Calculated properties

According to ωB97X-D3(BJ), gaseous Nb(NtBu)Br⁺ (doublet, cation of: bromo(tert-butylimido)niobium) has a Nb–N interatomic distance of 1.692 Å, a Nb–Br interatomic distance of 2.372 Å and an angle Br-Nb-N of 105 deg. According to ωB97X-D3(BJ), gaseous Nb(NMe2)⁻ (quartet, anion of: (dimethylamido)niobium) has a Nb–N interatomic distance of 2.000 Å. At the B3LYP-D4/C-PCM level, the intermediate in the aqueous cleavage of the Nb-N bond of NbO(OH)2-NHNbO(OH)2 (a cluster model of the oxidised surface of a nitride of Nb) by F⁻ (3 further explicit waters, etchant at 1 mol/L, a path on which the metal first binds the new group; at this point: with the bond whole and a new group other than water on the metal) shows a Nb–N distance to the leaving group of 2.283 Å, a niobium–fluorine distance in the new bond of 2.000 Å and a bond angle between the newly attached and departing groups of 79 deg. At the ωB97X-D3(BJ) level, gaseous Nb(NtBu)Cl⁺ (doublet, cation of: (tert-butylimido)chloroniobium) shows a Nb–N interatomic distance of 1.692 Å, a Nb–Cl interatomic distance of 2.234 Å and an angle Cl-Nb-N of 105 deg. At the ωB97X-D3(BJ) level, the product complex of the gas-phase ligand exchange Nb(N(CH3)2)5 + AlH3 → NbH(N(CH3)2)4 + AlH2(N(CH3)2) (singlet) shows a d(Nb–N) for the bond broken by the reaction of 2.39 Å, a MBO of the Nb–N bond that breaks in the reaction of 0.36, a d(Al–H) for the bond broken by the reaction of 2.31 Å, a MBO of the Al–H bond that breaks in the reaction of 0.07, a niobium–hydrogen distance for the bond that the reaction forms of 1.75 Å and a Mayer bond order (MBO) of the Nb–H bond created during the reaction of 0.82. According to ωB97X-D3(BJ), gaseous Nb(NtBu)F3 (name: (tert-butylimido)trifluoroniobium) has a Nb–N interatomic distance of 1.721 Å, a center–ligand internuclear distance R(Nb–F) of 1.879 Å, a F-Nb-F bond angle (min.) of 111 deg, a widest angle at niobium between two Nb–F bonds of 112 deg and an angle F-Nb-N of 107 deg. According to ωB97X-D3(BJ), gaseous Nb(NMe2)2⁺ (triplet, cation of: bis(dimethylamido)niobium) has a center–ligand internuclear distance R(Nb–N) of 1.894 Å and an angle between two Nb–N bonds of 119 deg. At the B3LYP-D4/C-PCM level, the second transition state in the aqueous cleavage of the Nb-N bond of NbO(OH)2-NHNbO(OH)2 (a cluster model of the oxidised surface of a nitride of Nb) by HF with H3O⁺ (3 further explicit waters, etchant at 1 mol/L, its parts already together, a path on which the metal first binds the new group; at this point: Nb-N breaks) shows a Nb–N distance to the leaving group of 3.300 Å and an abs(ν_imag) of 71 cm-1. According to B3LYP-D4/C-PCM, the first transition state in the aqueous cleavage of the Nb-N bond of NbO(OH)2-NHNbO(OH)2 (a cluster model of the oxidised surface of a nitride of Nb) by HF2⁻ (3 further explicit waters, etchant at 1 mol/L, a path on which the metal first binds the new group; at this point: Nb-F forms) has a Nb–N distance to the leaving group of 2.171 Å, an abs(ν_imag) of 47 cm-1, a niobium–fluorine separation along the forming bond of 3.162 Å and an angle of the bond being formed to the leaving-group bond of 64 deg. According to ωB97X-D3(BJ), the gas-phase ligand exchange NbH3Cp2 + SiH3N(CH3)2 → NbH2(N(CH3)2)Cp2 + SiH4 has a newly formed Nb–N bond distance in product 1 of 2.09 Å, a Mayer bond order (MBO) of the newly formed Nb–N bond in the first product of 0.85, a Hirshfeld stockholder charge on the first product's niobium atom of 0.55 e, a length of the newly formed Si–H bond in the second product of 1.48 Å, a Mayer bond order (MBO) of the newly formed Si–H bond in the second product of 0.96 and a Hirshfeld atomic charge of Si in the second reaction product of 0.29 e. At the PBE0-D3(BJ) level, gaseous Nb(NtBu)Et3 shows a Nb-N bond distance, center to ligand of 1.737 Å, a minimum Nb-C distance from the central atom to a ligand of 2.155 Å, a d_max(Nb-C), center to ligand of 2.167 Å, a q_IAO of the central Nb of 1.27 e and an atoms-in-molecules (AIM) charge of the central Nb atom of 2.15 e. At the ωB97X-D3(BJ) level, gaseous Nb(NtBu)Br⁻ (quartet, anion of: bromo(tert-butylimido)niobium) shows a Nb–N interatomic distance of 1.798 Å, a Nb–Br interatomic distance of 2.621 Å and an angle Br-Nb-N of 155 deg.